crystal  space group  case  theory  remark  hole mass (harmonic mean over directions) [m_e]
MgSiO3  R32  uniaxial [1-100] strain of +2.4%, laterally clamped  GGA-PBE  doubtful  2.551
AlB5N6  R32  -  revPBE+D3(BJ)  -  1.002
YScTa2O8  P2  -0.8% biaxial strain in the (001) plane  GLLB-SC  -  3.134
SbBN2  C2/m  +2.4% equibiaxial strain in (100)  rVV10  doubtful: the gap is so narrow that the bands may be inverted  0.615